monoclinic MnNiBa₂ClF₇ in P2₁/m / r²SCAN+U / density of states effective mass for electrons: 7.0 mₑ / conduction-band effective DOS at 300 K: 4.6e+20 per cm³ / E(next same-spin CB) − E(lowest CB): 0.00 eV / spin splitting between the conduction band edges: 1.19 eV / hole effective mass: 11 mₑ / m_dh*: 9.6 mₑ
Hf2Ta2C3 in C2/m / DFT-r2SCAN / 11 component of the elastic stiffness tensor in Voigt notation: 396 GPa / 12 component of the elastic stiffness tensor in Voigt notation: 125 GPa / 13 component of the elastic stiffness tensor in Voigt notation: 159 GPa / 22 component of the elastic stiffness tensor in Voigt notation: 456 GPa / 23 component of the elastic stiffness tensor in Voigt notation: 108 GPa / 33 component of the elastic stiffness tensor in Voigt notation: 466 GPa
orthorhombic AlIn₅Mg₆ in Immm / DFT-r2SCAN / enthalpy of formation: -0.11 eV per atom
rhombohedral MnSe₂ in R3̄m / r²SCAN+rVV10 / net magnetization: 0.54 T / spin polarization at the Fermi level: 93 %; vs lab value: MnSe2 (P-3m1): saturation moment per atom = 1.3 μB (monolayer, film, approximate, MBE-grown on GaSe-seeded GaAs)